CrPd2O6 (space group #12), nanosheet, 2 layers thick by r²SCAN+rVV10 => largest atomic spin magnetic moment 1.929 Bohr magnetons
RbScFeCl6 (space group #149) by GGA-PBEsol => largest atomic spin magnetic moment 3.386 Bohr magnetons
ScCr2AlO6 (space group #146) by rev-vdW-DF2+U => largest atomic spin magnetic moment 2.974 Bohr magnetons
RuBiO4 (space group Cmcm) by HSE => largest atomic spin magnetic moment 1.206 Bohr magnetons
MnFe2F8 (space group #121), (101) surface, film 13.0 angstroms in thickness by HISS (remark: not the ground state) => largest atomic spin magnetic moment 4.490 Bohr magnetons
Y4FeGa12 (space group #229) by HSE => largest atomic spin magnetic moment 2.834 Bohr magnetons
Al6PAs5 (space group #115), neutral vacant arsenic site (site 1 of 3), 48 atoms/cell by revTPSS => largest atomic spin magnetic moment 0.056 Bohr magnetons
NaCl-type baria, silicon-on-oxygen substitution, 3.7% Si substitution by r²SCAN (remark: doubtful) => largest atomic spin magnetic moment 1.075 Bohr magnetons
protactinium(IV) chloride (space group #141), (001) surface, film 9.4 angstroms in thickness by HSE => largest atomic spin magnetic moment 0.912 Bohr magnetons
Ti2Cu3Si (space group #194), (10-10) surface, film 4.2 angstroms in thickness by GGA-PBEsol (remark: doubtful: the result may have an error that comes from the set-up or the analysis) => largest atomic spin magnetic moment 0.937 Bohr magnetons
CoTcCl6 (space group P-31m), neutral Tc-on-Cl antisite, 24-atom cell by HSE => largest atomic spin magnetic moment 2.641 Bohr magnetons
MoTlOI4 (space group #5), nanosheet, 1-layer slab by r²SCAN+rVV10 (remark: not the ground state) => largest atomic spin magnetic moment 0.479 Bohr magnetons
Cu2CdSiSe4 (space group Pmn21), C substituting for Se (site 2 of 3), 1 in 16 by r²SCAN => largest atomic spin magnetic moment 0.008 Bohr magnetons
Ni2VPO7 (space group #8) by GGA-PBEsol => largest atomic spin magnetic moment 1.543 Bohr magnetons
BaLaMnNbO6 (space group P1) by v2-sregTM (remark: not the ground state) => largest atomic spin magnetic moment 4.398 Bohr magnetons
TlNiGaF6 (space group #149) by r²SCAN+rVV10 => largest atomic spin magnetic moment 1.754 Bohr magnetons